Compound, Symmetry, System, Theory, Result
corundum-type O₃V₂, -, "Mg_V defect, with 25% magnesium", rVV10, average DOS within approximately ±0.4 eV of the Fermi level 0.610 states/eV per atom; spin polarization P close to the Fermi level 87.54 %; total spin moment per cell 4.995 μB; maximum site-projected spin moment 1.620 μB
GaMg₃Sn₄, "Pmmm, orthorhombic", "Si_Ga defect, 1 of 4 replaced", LDA, average DOS within approximately ±0.4 eV of the Fermi level 0.442 states/eV per atom
SnTi₃, "Pm-3m, cubic", -, BEEF-vdW, average DOS within approximately ±0.4 eV of the Fermi level 1.542 states/eV per atom
C₃Ga₂Ta₅, "R-3m, rhombohedral", -, optB86b-vdW, average DOS within approximately ±0.4 eV of the Fermi level 0.284 states/eV per atom
Hf₆N₇Ti, "I4/mmm, tetragonal", -, HSE06, average DOS within approximately ±0.4 eV of the Fermi level 0.281 states/eV per atom
infinite-layer BaCuO₂, -, "neutral v_Cu defect, calculated in a cell of 32 atoms", HSE03, average DOS within approximately ±0.4 eV of the Fermi level 0.130 states/eV per atom
Hf2Zr2Al3, Cmmm, "neutral Hf-on-Al antisite (site 1 of 2), 28-atom cell", PBEsol, average DOS within approximately ±0.4 eV of the Fermi level 0.735 states/eV per atom
Nb3MoN4, P-6m2, "neutral N vacancy (next to 3 Mo and 3 Nb), 32-atom cell", HSE06, average DOS within approximately ±0.4 eV of the Fermi level 0.238 states/eV per atom
EuRu₂Si₂, "I4/mmm, tetragonal", -, PBEsol+SOC, average DOS within approximately ±0.4 eV of the Fermi level 1.512 states/eV per atom; maximum site-projected spin moment 6.369 μB; largest orbital moment magnitude on any atom 0.540 μB
Co₄IrZr, "F-43m, cubic", "neutral Co_Ir defect, calculated in a cell of 24 atoms", r2SCAN, average DOS within approximately ±0.4 eV of the Fermi level 1.004 states/eV per atom; spin polarization P close to the Fermi level -57.83 %; total spin moment per cell 29.15 μB; maximum site-projected spin moment 1.922 μB
Au₆La, "C2/c, monoclinic", "neutral La_Au defect (site 2 of 3), calculated in a cell of 28 atoms", r²SCAN+SOC, average DOS within approximately ±0.4 eV of the Fermi level 0.368 states/eV per atom
GeHfIr, "P6₃mc, hexagonal", "neutral v_Hf defect, calculated in a cell of 36 atoms", BEEF-vdW, average DOS within approximately ±0.4 eV of the Fermi level 0.613 states/eV per atom
Ag₂Au₁₀Ca, "P-1, triclinic", "neutral v_Ag defect, calculated in a cell of 26 atoms", HSE06, average DOS within approximately ±0.4 eV of the Fermi level 0.216 states/eV per atom
LaLi₃Nb₄O₁₂, "Im-3, cubic", -, HSE12s+SOC, average DOS within approximately ±0.4 eV of the Fermi level 0.163 states/eV per atom
L12 TaCo3, Pm-3m, "Sn substituting for Co, 1 in 24", vdW-DF2, average DOS within approximately ±0.4 eV of the Fermi level 1.045 states/eV per atom
ZrAgAl, P31m, -, PBEsol, average DOS within approximately ±0.4 eV of the Fermi level 0.547 states/eV per atom